## dissociation of adsorbed SiF<sub>3</sub>CH<sub>3</sub> into adsorbed CH<sub>3</sub> and SiF<sub>3</sub> on Ni/Si-terminated NiSi(010) (lattice parameters b < a < c)
harmonic transition-state theory on RPBE//rev-vdW-DF2 results
remark: only an estimate, as no saddle converged
log10 of the backward rate constant in s⁻¹ (300 °C, per site at unit coverages): -3.6
log10 of the reaction probability per collision from the gas (300 °C): -18.7

## monoclinic HfO2 [P21/c], Ti on Hf's site next to Zr on Hf's site, charge -1, spin 1/2, about C1 symmetry, nucleus: O with 2 Hf at 2.03 to 2.04 Å and 1 Ti at 2.06 Å, 2.06 Å from the atom with the most spin
PBEsol on HSE06 geometries results
isotropic ¹⁷O hyperfine coupling a: 2.43 MHz
axial ¹⁷O hyperfine coupling b (A∥ = a + 2b): -0.99 MHz
quadrupole coupling eQVzz/h of ¹⁷O: 0.47 MHz
net spin on the atom (in its Voronoi cell): -0.001 electrons

## aqueous-phase oxidation of Ga(OH)<sub>2</sub>(H<sub>2</sub>O)-PH<sub>2</sub> (a model cluster for GaP) with Br<sub>2</sub> at the Ga-P bond, microsolvated by 3 additional H2O, c(etchant) = 1 mol/L, oxidation in multiple steps
r2SCAN-D4/SMD//B3LYP-D4 results
remark: this method missed its lab check; includes the metal's uptake of water; the metal may hold too few waters
Gibbs energy of the intermediate relative to the separated reactants (with the bond whole and no new group other than water on the metal after the oxidant has split, 25 °C): -171.7 kJ/mol

## rock-salt magnesium oxide, substitutional Re impurity at the Mg site, total magnetization (μB): 3 for q = +2, 2 for q = +1
DD-r2SCAN results
remark: such values missed their lab check
vertical emission energy if radiative (electron capture at charge +2): 2.61 eV
vertical photoionization energy (electron release from charge +1): 5.19 eV
vertical emission energy if radiative (hole capture at charge +1): 3.43 eV
vertical photoionization energy (hole release from charge +2): 6.01 eV

## the gas-phase protolysis NiCp2 + CH3SH → Ni(CH3S)Cp + CpH
transition-state theory with Eckart tunneling on PBE0-D3(BJ)//ωB97X-D3(BJ) results
remark: the same calculation in ωB97M-V missed its lab check on rates
log10 of the rate constant in cm³ molecule⁻¹ s⁻¹ (100 °C, high-pressure limit): -21.0
log10 of the rate constant in cm³ molecule⁻¹ s⁻¹ (200 °C, high-pressure limit): -19.4
log10 of the rate constant in cm³ molecule⁻¹ s⁻¹ (300 °C, high-pressure limit): -18.3
log10 of the rate constant in cm³ molecule⁻¹ s⁻¹ (400 °C, high-pressure limit): -17.6

## OH-covered a-SiO<sub>2</sub> with 4.1 OH sites per nm², reaction O-H* + O-Ge(OH)3* → (O)2Ge(OH)2* + H2O (condensation; following O-H* + GeCl4 → O-GeCl3* + HCl and then O-GeCl3* + H2O → O-GeCl2(OH)* + HCl and then O-GeCl2(OH)* + H2O → O-GeCl(OH)2* + HCl and then O-GeCl(OH)2* + H2O → O-Ge(OH)3* + HCl; the grafted Ge is bonded to one O of the surface), 1.45 nm² supercell
HSE06-D3(BJ)//r2SCAN+rVV10 results
remark: one patch of a glass that a learned potential made
calculated gap of the thin slab with its surface states (before the step): 7.04 eV
highest occupied level of the slab (before the step, relative to vacuum): -9.00 eV
lowest unoccupied level of the slab (before the step, relative to vacuum): -1.96 eV
calculated gap of the thin slab with its surface states (at the transition state): 7.24 eV
calculated gap of the thin slab with its surface states (after the step, with any gaseous product gone): 7.38 eV
highest occupied level of the slab (after the step, with any gaseous product gone, relative to vacuum): -9.23 eV

## Si(100)-(2×1):H with one H per dimer Si atom, one impact of a neutral 15 eV Ar atom, 0° incidence, targeted 0.1 Å from the center of the widest gap between the uppermost atoms, passing 1.91 Å from Si at −1.2 Å and 0.15 Å from Si at −2.5 Å relative to the top, 0 K slab
RPBE molecular dynamics results
remark: not checked against measurements; one trajectory, not a mean
kinetic energy of the reflected Ar: 0.79 eV
share of its energy that the reflected Ar keeps: 5.3 %

## Pt(CH3)3Cp adsorbed on Pt(111)
optB88-vdW//rev-vdW-DF2 results
remark: the same calculation in rev-vdW-DF2 missed its lab check
formation energy (against Pt(CH3)3Cp(g)): -1.28 eV
formation energy (against Pt(s), CH4(g) and H2(g)): 8.02 eV